{"compound": "hexagonal Hf4GaC2P", "space_group": "P-6m2", "method": "r2SCAN meta-GGA", "nearest neighbours (Hf–C) [Å]": 2.29, "nearest neighbours (Hf–P) [Å]": 2.62, "nearest neighbours (Hf–Ga) [Å]": 2.91}
{"compound": "orthorhombic NaPdNp2Se4", "space_group": "Cmcm", "method": "r2SCAN meta-GGA", "nearest neighbours (Pd–Se) [Å]": 2.54, "nearest neighbours (Np–Se) [Å]": 2.87, "nearest neighbours (Na–Se) [Å]": 3.09}
{"compound": "Co2Sn3", "space_group": "C2/c", "method": "r2SCAN meta-GGA", "nearest neighbours (Co–Sn) [Å]": 2.50}
{"compound": "monoclinic C14H4N4O2S2", "space_group": "P2_1/c", "method": "r2SCAN+rVV10", "nearest neighbours (C–H) [Å]": 1.08, "nearest neighbours (C–O) [Å]": 1.22, "nearest neighbours (C–N) [Å]": 1.34, "nearest neighbours (C–C) [Å]": 1.37, "nearest neighbours (N–S) [Å]": 1.61}
{"compound": "tetragonal Y2Au4AlSi3", "space_group": "P-4m2", "method": "r2SCAN meta-GGA", "nearest neighbours (Au–Si) [Å]": 2.42, "nearest neighbours (Au–Al) [Å]": 2.56, "nearest neighbours (Y–Si) [Å]": 3.11}
{"compound": "Y3NiAl", "space_group": "Pnma", "method": "r2SCAN meta-GGA", "nearest neighbours (Ni–Al) [Å]": 2.42, "nearest neighbours (Y–Ni) [Å]": 2.82}
{"compound": "tetragonal CuAg2", "space_group": "I4/mmm", "method": "r2SCAN meta-GGA", "nearest neighbours (Cu–Cu) [Å]": 2.46, "nearest neighbours (Cu–Ag) [Å]": 2.69, "nearest neighbours (Ag–Ag) [Å]": 2.89}
{"compound": "monoclinic Cs2U3TaO12", "space_group": "C2/m", "method": "r2SCAN+U", "nearest neighbours (Ta–O) [Å]": 1.98, "nearest neighbours (U–O) [Å]": 2.05, "nearest neighbours (Cs–O) [Å]": 3.39}
{"compound": "Zr4TiRh5", "space_group": "P4/mmm", "method": "r2SCAN meta-GGA", "nearest neighbours (Ti–Rh) [Å]": 2.66, "nearest neighbours (Zr–Rh) [Å]": 2.81}
{"compound": "monoclinic Pd3PtCu6", "space_group": "P2_1/m", "method": "r2SCAN meta-GGA", "nearest neighbours (Cu–Cu) [Å]": 2.50, "nearest neighbours (Pd–Cu) [Å]": 2.52, "nearest neighbours (Pt–Cu) [Å]": 2.53}
{"compound": "VRh3Ge2", "space_group": "Imma", "method": "r2SCAN meta-GGA", "nearest neighbours (Rh–Ge) [Å]": 2.49, "nearest neighbours (V–V) [Å]": 2.55}
{"compound": "orthorhombic MgAg3Au2", "space_group": "Cmmm", "method": "r2SCAN meta-GGA", "nearest neighbours (Mg–Au) [Å]": 2.84, "nearest neighbours (Ag–Ag) [Å]": 2.87, "nearest neighbours (Ag–Au) [Å]": 2.88}